Simulation summary

Q: What does r²SCAN+U give for K2MnF5·H2O in P2_1/m?
A: The field gradient Vzz (Mn) is -6.49 ×10²¹ V/m², the field gradient's asymmetry (Mn) is 0.24, the quadrupole coupling size (Mn) is 51.8 MHz, the highest NQR line (Mn) is 15.4 MHz, the field gradient Vzz (O) is -13.5 ×10²¹ V/m² and the field gradient's asymmetry (O) is 0.90.

Task: estimate the r²SCAN+U result for BaBr6CsNp in P-31c.
Answer: site moments (Np) 3.78 μB